DFT results

Formula; Space group; Case; Method; Remark; Result
monoclinic zirconium(IV) oxide; P2₁/c; Si_{Zr}, q = 0; r2SCAN; such values missed their lab check; "O 1s initial-state CLS (binding-energy scale, perfect-crystal reference) of one atom at a distance of 1.6 Å from the defect centre 0.49 eV; initial-state O 1s core-level binding energy shift relative to the pristine crystal, averaged over 2 atoms at 1.7 Å from the defect center (lower value of 2 inequivalent site types at that distance) 0.43 eV; initial-state O 1s core-level binding energy shift relative to the pristine crystal for an atom 1.7 Å from the defect center (higher value of 2 inequivalent site types at that distance) 0.57 eV; O 1s initial-state CLS (binding-energy scale, perfect-crystal reference) of one atom at a distance of 2.8 Å from the defect centre -0.44 eV; initial-state O 1s core-level binding-energy shift relative to the perfect crystal, averaged over 2 atoms 3.0 Å from the defect center -0.60 eV; O 1s initial-state CLS (binding-energy scale, perfect-crystal reference) of one atom at a distance of 3.2 Å from the defect centre 0.05 eV"
S at the Σ17 (530)[001] STGB in bcc Mo; -; solute replacing Mo at 0.6 Å from the GB plane, coverage of 1 atom per 0.87 nm²; r2SCAN; this method missed its lab check; impurity segregation energy with respect to the substitutional position in bulk Mo (negative = attractive) -2.01 eV
reaction Ru(PhEt)* → Ru* + PhEt* on Ru(0001); -; PhEt: ethylbenzene; optB88-vdW//rev-vdW-DF2; this method puts whole depositions too far uphill; ΔE_rxn (species adsorbed separately) -0.19 eV
cubic Laves phase ScIr₂; -; after r2SCAN structural relaxation; r2SCAN + spin-orbit coupling + Boltzmann transport with a constant mean free path; "the same calculation in r2SCAN missed its lab check; the lattice has imaginary phonons at 295 K in one or more functionals; the mean Hall coefficient's sign depends on the scattering that is assumed"; weak-field ordinary Hall coefficient at 295 K -1.14 ×10⁻¹⁰ m³/C
gas-phase dissociative ionization e⁻ + Mo(C4H6)(CO) → Mo(CO)⁺ + 1,3-C4H6 + 2 e⁻; -; ligand: butadiene; r2SCAN-D4//ωB97X-D3(BJ); not checked against measurements; thermodynamic threshold (T = 0 K) 9.49 eV
reaction Al(CH3)3F* → Al(CH3)3* + F* on Al-terminated RuAl(100) precovered with 16.7 F per nm²; -; supercell area of 1.07 nm²; optB88-vdW//rev-vdW-DF2; "the same calculation in rev-vdW-DF2 missed its lab check on clean surfaces' barriers; the surface itself rearranges; an adsorbed state may be short-lived; the barrier may be far too high, as the path may not begin at the reactant's lowest pose; the saddle has no imaginary mode on a rigid slab; the layer rearranges into a higher form than its reference, and a lower one may exist; the search may have missed a lower arrangement of the layer"; "activation barrier relative to the adsorbed reactant 0.65 eV; E_a of the reverse step, with the products adsorbed apart as the reference 0.59 eV"
amorphous In-Ga-Zn oxide (In:Ga:Zn = 2:2:1); -; O atom (bonded to 3 In and 1 Ga at 1.88 to 2.32 Å), defect-free, quenched sample 4; HSE06 on r2SCAN geometries; "such values missed their lab check; a learned potential made the glass; the sign means little, as η is near 1"; C_Q(¹⁷O) 3.52 MHz
the reaction AlClI2* → AlClI* + I* on Al/Sc-terminated Al3Sc(111); -; -; RPBE//rev-vdW-DF2; -; "activation barrier relative to the adsorbed reactant 0.02 eV; transition-state energy referenced to the vapor-phase reactant -1.15 eV"
gas-phase NbF₅ + Zn(C₂H₅)₂ ligand-exchange product complex before dissociation into Nb(C₂H₅)F₄ and Zn(C₂H₅)F; -; spin-zero state; PW6B95-D3(BJ)//ωB97X-D3(BJ); not checked against measurements; ΔH_298 with respect to the isolated reactants -76.1 kJ/mol
Mn in fcc Rh (at the Σ7 (321)[1̄11] STGB); -; replacing Rh, 3.7 solute atoms per nm²; PBEsol + Landauer transport; "the same calculation in r2SCAN missed its lab check on pure metals' clean boundaries; what a magnetic solute adds depends strongly on the functional; may not be converged"; "RA_↑ 1.12 fΩ m²; spin-down specific resistance 1.35 fΩ m²"
Cu on the Al site at the (101)[010] symmetric tilt grain boundary in θ-CuAl₂; -; 0.92 nm² per antisite atom; r2SCAN; "not checked against measurements; a lower structure of the clean boundary exists"; min E_seg vs. substitutional solute in bulk CuAl₂ (E_seg < 0: segregation favored) -0.54 eV
cubic palladium; Fm3̄m; slip by 1/6[11-2] on (111), in-plane biaxial strain of +2% (positive = tensile); LDA on r2SCAN geometries; not checked against measurements; "γ_usf with in-plane atomic positions held fixed and relaxation along the plane normal 311 mJ/m²; γ-surface energy at the full slip vector, atoms relaxed only perpendicular to the slip plane 200 mJ/m²"
low-density amorphous InGaZnO₄ (5.53 g/cm³); -; "Zn atom (neighbours O at 2.00, 2.05, 2.12, 2.19 and 2.33 Å; H at 1.67 Å; nearest metal Ga at 2.82 Å; 1.67 Å from the defect) at interstitial H (charge -1; as H on metal; nearest metals Zn at 1.7 Å, Ga at 1.8 Å, Zn at 2.2 Å, Ga at 2.9 Å and Ga at 3.1 Å)"; HSE06 on r2SCAN geometries; "such values missed their lab check; a learned potential made the glass; usually not the lowest form at this charge; the sign means little, as η is near 1"; "QCC C_Q for Zn-67 15.1 MHz; quadrupolar asymmetry 0.91"
Ir(111) slab with a p(2×2) array of O adatoms in threefold fcc positions (¼ monolayer); -; Si atom (bonded to H and 3 Cl, and to O and Ir of the surface) of intact adsorbed SiHCl3, surface concentration Γ = 0.98 nm⁻²; PBEsol ΔSCF on r2SCAN+rVV10 geometries; "its lab check passed, but had no case like this; partly dissociated, with a bond stretched by over 18%; at best metastable, as a reacted form is lower"; BE(Si 2p3/2) relative to the Fermi edge with single-line experimental calibration 101.02 eV
alpha-Al2O3; R-3c; interstitial H, charge +1, C1 symmetry, atom: the defect's H, with 1 O as neighbours; r2SCAN; -; "H···A distance (A = nearest acceptor faced by O–H, here O) 1.72 Å; O···O distance to the nearest acceptor that the O–H bond points toward 2.58 Å; angle at H between the donor O and the nearest acceptor (O) that the O-H group faces 143 deg"
the aqueous cleavage of the Si-N bond of SiH-NH at a corner of the cage Si4(NH)6, whose other corners bear H (a cluster model of silicon nitride) by HF; -; 3 further explicit waters, etchant at 1 mol/L, associative path; ωB97M-V/SMD//B3LYP-D4; this method missed its lab check; "relative Gibbs energy of the pre-reactive complex (25 °C, separated reactants as zero) 11.4 kJ/mol; Gibbs free energy of the first transition state (Si-F bond formation) relative to the separated reactants at 25 °C 18.4 kJ/mol; free energy ΔG of the reaction intermediate referenced to infinitely separated reactants (adduct, 25 °C) -52.9 kJ/mol; ΔG(separated reactants → product complex) at 25 °C -118.1 kJ/mol"
a vacancy of Mo beside an adatom of H in free-standing monolayer 2H-MoTe2; -; -; HSE06; "the same atoms are lower as another defect; not checked against measurements"; formation energy when neutral (from H2 gas and bcc Mo) 4.22 eV
disordered RuO2 layer on Ru(0001), with 3.8 OH per nm² (a model of ruthenium's native oxide) versus amorphous SiO2 with 4.1 OH per nm²; -; initial uptake of MoCl5 with no inhibitor, precursor partial pressure 10 Pa; transition-state theory on rev-vdW-DF2//r2SCAN+rVV10 (no better than guessing on published processes); "this method missed its lab check on sticking probabilities; first steps on ideal surfaces, not a film's selectivity; one patch of a glass that a learned potential made; the slab has a lower form; this approach missed its lab check on selectivity; uptake on SiO2 may be too low; uptake on oxidised Ru may be too high"; log10 of the uptake rate on oxidised Ru over that on SiO₂ at 250 °C 2.0
bare monoclinic HfO2(001); -; "O atom (bonded to C, and to Hf of the surface; accepting an H bond from O) of intact adsorbed acetylacetone (enol), coverage 0.95 per nm²"; r2SCAN+rVV10; "the surface is metastable, as it has a lower form; at best metastable, as a reacted form is lower; a bond of the surface opens"; "bond length d(O-C) 1.36 Å; adsorbate–surface O–Hf bond length 2.00 Å; H···A distance as acceptor A in O–H···A 1.73 Å; vertical distance above the highest heavy atom of the adsorbate-free surface 0.7 Å"
a parallel bilayer of MoSe2 in AbA BcB stacking; -; at +1% biaxial strain, sites lettered from the bottom, anions in capitals; r2SCAN+rVV10; not checked against measurements; "van der Waals gap (distance between facing atomic planes) 3.243 Å; electrostatic potential of the top vacuum region relative to the bottom one -51.5 mV; interlayer shear mode of rigid layers 16.6 cm-1; interlayer breathing mode of rigid layers 28.4 cm-1; valence-band splitting Δ_v(K) between the two highest bands 55 meV; change in average atomic-site electrostatic potential from the bottom layer to the top layer -49.5 mV"
an O vacancy with added H near the interface of amorphous HfO2 on amorphous In3GaZn2O8; -; 1.2 Å into the amorphous In3GaZn2O8 from interface 1; r2SCAN; "one site in one model; shallow levels aren't counted; the passivant doesn't stay bonded at the defect; a nearby site is lower; a lower state of another sort isn't counted; includes a wider rearrangement of the stack; its depth differs with its charge"; "preferred charge state for a Fermi level at the valence band top of amorphous In₃GaZn₂O₈ 3 e; stable charge state with the Fermi level at the conduction band minimum of a-In₃GaZn₂O₈ 1 e"
aqueous [Ni(P2O7)(H2O)4]²⁻; -; "octahedral, triplet, ligand bound by 2 phosphoryl O; ligand, in any protonation state: pyrophosphate"; B3LYP-D4/C-PCM with no outer waters; -; "O–H bond length of the H with the most positive partial charge 0.971 Å; ZPE 341.1 kJ/mol; coordination number of Ni 6"
orthorhombic ZrOsSi; Pnma; DFT-r2SCAN optimised structure, b_0 < a_0 < c_0; r2SCAN + spin-orbit coupling; it has a gap, or nearly one, in some functional, so may be no metal; "(ρ₀λ)_a, constant mean free path 158 ×10⁻¹⁶ Ω m²; ρ₀λ product along b (constant mean free path approximation) 171 ×10⁻¹⁶ Ω m²; ρ₀λ product along c (constant mean free path approximation) 126 ×10⁻¹⁶ Ω m²; ρλ product (constant mean free path, from the direction-averaged conductivity) 149 ×10⁻¹⁶ Ω m²"
a-InGaZnO (In:Ga:Zn = 1:1:2); -; O atom (bonded to 2 In and 2 Zn at 1.99 to 2.09 Å), defect-free quenched configuration #2; r2SCAN; "such values missed their lab check; a learned potential made the glass; the sign means little, as η is near 1"; "C_Q(¹⁷O) -2.08 MHz; quadrupolar asymmetry 0.98"